- GaF3(01-12) at its fivefold site, reaction Ga(tfac)* + 2 F* → Ga vacancy + GaF2(tfac)(g) (tfac = trifluoroacetylacetonate) at a top Ga atom (originally bonded to 5 F), 2.01 nm² cell: HSE06-D3(BJ)//r2SCAN+rVV10 (remark: not checked against measurements) desorption energy of the etch product 4.28 eV